Calculated properties

| Compound | Symmetry | System | Functional | Remark | Result |
|---|---|---|---|---|---|
| the aqueous reaction HF + GeF(OH)(SiH3)2 → GeF2(OH)(SiH3) + SiH4 | - | undissociated molecules at 1 mol/L in pure water, no explicit solvent | PBE0-D3(BJ)/SMD//B3LYP-D4 | checked against only a few measurements; the continuum hydrates HF too weakly | free-energy change ΔG from reactants to products at 25 °C -51.1 kJ mol⁻¹ |
| β-Si3N4 (0001) with surface densities of 6.0 nm⁻² for OH and 6.0 nm⁻² for NH | - | F atom (bonded to B; accepting an H bond from N; one of 2 alike) of intact adsorbed BF3, adsorbate coverage of 0.67 per nm² | r2SCAN+rVV10 | the surface is metastable, as it has a lower form; a bond of the surface opens | bond length d(F-B) 1.43 angstrom; length of the hydrogen bond accepted from nitrogen, measured between H and the acceptor 2.10 angstrom; height h above the top non-H atom of the adsorbate-free slab 0.6 angstrom |
| reaction Ru(C2H5)Cp(CO)2* → Ru(C2H5)Cp(CO)* + CO* on Ru(0001) precovered with 3.1 C2H5 per nm² | - | lateral cell area: 1.59 nm² | harmonic transition-state theory on optB88-vdW//rev-vdW-DF2 | the same calculation in rev-vdW-DF2 missed its lab check on clean surfaces' barriers; the barrier may be too high, as the path starts above the reactants' lowest state; any barrier to entering the layer is left out; may be too fast, as any rise to the separated fragments isn't counted | log10 of the reactive sticking probability at 300 °C, assuming no blocking by the layer 0.0 |
| a-HfO2-coated a-InGa3Zn2O8 | - | O atom (bonded to 1 Ga at 1.86 Å, 1 Hf at 2.08 Å and 1 In at 2.12 Å; 2.1 Å from the defect's centre; 1.8 Å into the amorphous InGa3Zn2O8 from the interface) at a Ga vacancy with added 3 H (charge +3; spin moment 1 μB; 2.4 Å into the amorphous InGa3Zn2O8 from the interface) in a stack | PBEsol ΔSCF on HSE06 geometries | atoms' shifts narrowly missed their lab check; one small model of the interface; includes a wider rearrangement of the stack; an unsure alignment; atoms move off their sites | ΔEB^initial(O 1s) vs. the same atom without the defect 0.70 eV; O 1s chemical shift due to final-state effects, relative to the same atom in the defect-free system -0.06 eV |
| Si | Fd-3m | interstitial Pd at the perfect 60° dislocation, Burgers vector 1/2⟨110⟩, line along ⟨110⟩, glide plane (111), core structure: glide set, with a 5/7 ring and its core atoms paired along the line, one defect per 15.4 Å of line | HSE06 on r2SCAN geometries | not checked against measurements | lowest-formation-energy charge state in the dislocation core, EF at midgap 0.00 e; most stable charge state in the bulk with the Fermi level at mid-gap 0.00 e |
| reaction SiHCl3* → SiHCl2* + Cl* on Si-terminated C54-TiSi2(111) precovered with 3.9 (Cp) per nm² | - | lateral cell area: 1.82 nm² | r2SCAN+rVV10//rev-vdW-DF2 | the same calculation in rev-vdW-DF2 missed its lab check on clean surfaces' barriers; the layer has a lower arrangement that the search missed; the clean surface's cell may differ in width | difference in gas-referenced transition-state energy between the covered and clean surfaces (covered − clean) 1.20 eV |
| amorphous Ga-Zn oxide (Ga:Zn = 2:1) | - | O atom (bonded to 2 Ga and 1 Zn at 1.85 to 1.98 Å) (the higher in coupling of 2 such), defect-free, quenched sample 3 | LAK on r2SCAN geometries | such values missed their lab check; a learned potential made the glass | ¹⁷O quadrupolar coupling constant C_Q 5.32 MHz |
| interstitial H in amorphous In-Al-Zn oxide (In:Al:Zn = 3:1:2) | - | mean over sites | DD-PBE0 | a learned potential made the glass; not checked against measurements; in r2SCAN it would probably ionise first at some sites; a larger cell would probably lower r2SCAN's barrier at most sites | lowest single-hop barrier from metal-bound H to hydroxyl, charge state -1 1.19 eV |
| hydroxylated (001) face of monoclinic-phase ZrO2 bearing 7.5 bridging OH groups per square nanometer | - | O atom (in C6H17HfN2O; bonded to H and Hf, and to Zr of the surface) of the adsorbed product of the step O-Hf(NEtMe)3* + H2O → O-Hf(NEtMe)2(OH)* + HNEtMe (earlier: Hf(NEtMe)4 binds at O-H and loses NEtMe as HNEtMe), adsorbate coverage of 0.93 per nm² | r2SCAN on r2SCAN+rVV10 geometries | the product may have lower forms | ground-state Bader charge of O -1.31 e; final-state Bader charge of O, including the core-hole charge -0.82 e; ΔN_Bader of the adsorbate (core-hole state minus ground state, overestimates charge transfer) 0.19 |
| bond-breaking step that turns adsorbed CH2CCHC into adsorbed CHCCHC plus hydrogen adatom on Al/Ru-terminated RuAl(110) | - | - | harmonic transition-state theory on r2SCAN+rVV10//rev-vdW-DF2 | the same calculation in rev-vdW-DF2 missed its lab check on barriers; the slab's lower magnetic state isn't used | log10 of the forward rate constant in s⁻¹ at 200 °C 10.0; log10 of the forward rate constant in s⁻¹ at 300 °C 10.5; log10 of the forward rate constant in s⁻¹ at 400 °C 10.9; log₁₀(k_−1/s⁻¹), reverse step, per site with θ = 1 for each reacting adsorbate, T = 300 °C 5.2 |
| t-phase ZrO2 (space group P42/nmc) with 3.12 cation% Ge and 3.12 cation% Ce | - | stress-free, Zr30GeCeO64 SQS supercell, one configuration | PBEsol | not checked against measurements | computed VBM–CBM gap (counting any defect levels) 2.40 eV |
| amorphous Ga-Zn mixed oxide with a molar Ga-to-Zn ratio of 5:1 | - | O atom (bonded to 2 Ga and 1 Zn; 2.74 Å from the defect) at an O vacancy (charge +2; the missing O was bonded to 2 Ga and 1 Zn; nearest metals Ga at 1.6 Å, Ga at 2.4 Å, Zn at 2.8 Å, Ga at 3.4 Å and Ga at 3.6 Å) | r2SCAN | such values missed their lab check; a learned potential made the glass | ¹⁷O quadrupolar coupling constant C_Q 5.69 MHz; EFG asymmetry parameter η 0.30 |
| wurtzite ZnO | P63mc | Cu on Zn's site next to Si on Zn's site, charge +2, C1 symmetry, atom: the defect's Si, with 4 O as neighbours | r2SCAN | - | Einstein wavenumber ν̃_E in the stiffest direction with the remaining atoms held fixed 646 cm⁻¹; Einstein wavenumber along the intermediate principal axis (all other atoms fixed) 606 cm⁻¹; lowest vibrational wavenumber from the single-atom partial Hessian (all other atoms frozen) 601 cm⁻¹ |
| short-circuited TiN(111)/wz-Al0.67Sc0.33N(0001)/TiN(111) heterostructure with each electrode terminated by its Ti plane | - | 8 cation planes thick, ordered alloy with zigzag chains of the rarer cation, rock-salt TiN strained to fit the film, abrupt single-domain model, with Ru in place of the metal of the electrode's first plane at its top interface | PBEsol on r2SCAN+rVV10 geometries | not checked against measurements; the electrode is strained by up to 5.6%; an electrode reconstructed | difference in average electron barrier height of the two interfaces (polarization up minus down) -0.40 eV; net energy change on reversing the polarization from down to up -1.98 J/m² |
| GaN | - | O–Mn defect pair (O(N)–Mn(Ga)), charge +1, spin 2, about Cs symmetry, nucleus: Mn with 3 N at 1.93 to 1.94 Å and 1 O at 2.15 Å, part of the defect and with the most spin | HSE06 | not checked against measurements | CQ(⁵⁵Mn) 68.5 MHz; EFG asymmetry parameter η 0.50 |
| P adatom on Ir(100) | - | 1.7 P/nm², most stable site | rev-vdW-DF2 | the real surface reconstructs, unlike this one; not fully relaxed | P height above the topmost atoms of the clean surface 1.45 angstrom; shortest d(P–Ir) 2.40 angstrom; Bader effective charge of P 0.12 e |